Compound	System	Functional	Remark	Result
near-interface As_Si in SiO2/4H-SiC (polar faces)	2.5 Å into the amorphous SiO2 from interface 2, the C face, (000-1), of 4H-SiC against SiO2, at a site bonded to 1 C + 3 O	HSE06 hybrid DFT	one site in one model; this method missed its lab check	fixed-geometry 0 → -1 level above the valence-band edge of 4H-SiC 2.84 eV; E_relax after vertical transition (0 → -1) 0.59 eV; fixed-geometry -1 → 0 level above the valence-band edge of 4H-SiC 1.65 eV; E_relax after vertical transition (-1 → 0) 0.60 eV; ΔQ (0/-1) 1.7 amu^½ Å
a C vacancy near the interface of Al2O3 on 4H-SiC(0001)	4.0 Å into the 4H-SiC from interface 1, the Si face, (0001), of 4H-SiC against Al2O3, at a site bonded to 4 Si	HSE06 hybrid DFT	one site in one model; this method missed its lab check	fixed-geometry +1 → 0 level above the valence-band edge of 4H-SiC 2.33 eV; E_relax after vertical transition (+1 → 0) 0.75 eV; fixed-geometry 0 → +1 level above the valence-band edge of 4H-SiC 0.81 eV; E_relax after vertical transition (0 → +1) 0.77 eV; ΔQ (+1/0) 2.2 amu^½ Å